one N2 molecule on free-standing graphene with a ten-atom hole (two fused rings) whose 8 rim atoms each carry one H was studied in rev-vdW-DF2 on r²SCAN+rVV10 geometries (remark: r2SCAN+rVV10 missed its lab check on the few such cases measured; partly strain, at r2SCAN+rVV10's lattice constant), where its ΔE (free gas → permeation TS) equals 0.194 eV and its Ea for membrane permeation (from the physisorbed state) equals 0.31 eV.